The reaction Al(CH3COO)2* + F* + CH3COOH(g) → Al(CH3COO)3* + HF(g) at a top Al atom (originally bonded to 3 F and 3 O) on F-terminated α-Al2O3(0001) (10.2 F/nm²) (with surface reconstruction, 1.37 nm² surface cell) was studied in RPBE//r2SCAN+rVV10 (remark: not checked against measurements; the surface has many rebuilt forms, and lower ones may exist), where its ligand-uptake reaction energy equals 0.78 eV.
The reaction Pb* + TMEDA(g) → Pb(TMEDA)* (TMEDA = tetramethylethylenediamine) at a top Pb atom (originally bonded to 7 F) on PbF2 (β polymorph), (111) surface (A = 1.35 nm² per surface cell) was studied in ωB97M-V//r2SCAN+rVV10 (remark: not checked against measurements), where its ligand-uptake reaction energy equals -1.10 eV.
Within ωB97M-V//r2SCAN+rVV10, the reaction Ni* + F* + Ga(NMe2)3(g) → Ni(NMe2)* + GaF(NMe2)2(g) at a top Ni atom (originally bonded to 5 F) on NiF2(110) (1.20 nm² cell) (remark: not checked against measurements) is found to have a ligand-uptake reaction energy of 0.69 eV.
The reaction Hf(NH2)* + F* + NH3(g) → Hf(NH2)2* + HF(g) at a top Hf atom (originally bonded to 6 F; already out on the surface, 6.3 Å from its lattice site) on m-HfO2(-111) fluorinated to 18.3 F per nm² (with surface reconstruction, 1.31 nm² surface cell) was studied in r2SCAN+rVV10 (remark: not checked against measurements; the surface has many rebuilt forms, and lower ones may exist; the surface is metastable, as it has a lower form), where its ligand-uptake reaction energy equals 0.73 eV.
Within r2SCAN+rVV10, the reaction AlH2* + F* + H2(g) → AlH3* + HF(g) at a top Al atom (originally bonded to 6 F) on six-coordinate site of α-AlF3(01-12) (A = 1.92 nm² per surface cell) (remark: not checked against measurements) is found to have a ligand-uptake reaction energy of 2.32 eV.
Within RPBE//r2SCAN+rVV10, the reaction HfI3* + F* + SiI4(g) → HfI4* + SiFI3(g) at a top Hf atom (originally bonded to 6 F) on non-crystalline HfOF2 (A = 1.39 nm² per surface cell) (remark: not checked against measurements; a state may be metastable; one site of one small amorphous model) is found to have a ligand-uptake reaction energy of 0.79 eV.
Within HSE06-D3(BJ)//r2SCAN+rVV10, the reaction Hf(OiPr)2* + F* + iPrOH(g) → Hf(OiPr)3* + HF(g) at a top Hf atom (originally bonded to 6 F) on HfF4(100) facet (A = 1.52 nm² per surface cell) (remark: not checked against measurements; a state may be metastable) is found to have a ligand-uptake reaction energy of 0.73 eV.